Simulation summary

Ru(C5H5)2 adsorbed on the clean Co(0001) surface, undissociated, 1.19 molecules/nm²
functional: r2SCAN+rVV10
remark: partly dissociated, with a bond stretched by over 18%; at best metastable, as a reacted form is lower in r2SCAN+rVV10
E_def(surface): 0.47 eV
ΔE_def of the adsorbate: 6.10 eV
ΔE_int of the deformed adsorbate and slab: -7.68 eV
non-local dispersion part of the adsorption energy: -1.08 eV

amorphous SiO2 terminated with 2.1 OSiMe3 and 2.1 OH per nm², surface Si atom (bonded to O and 2 C, and to C of the adsorbate; 1.8 Å below the adsorbate-free surface's top heavy atom) beside reacted CO (turned into C2H3O (with CH3 from the slab, on Si)), 0.69 nm⁻² coverage
functional: HSE06 ΔSCF on r2SCAN+rVV10 geometries
remark: its lab check passed, but had no case like this; one small patch, and a learned potential made the glass; the surface is metastable, as it has a lower form; other products may be lower
Si 2p3/2 core ionization energy (relative to the vacuum level of the surface with no adsorbate, calibrated using one experimental peak): 105.89 eV
Si 2p3/2 binding energy shift relative to the substrate peak: -2.54 eV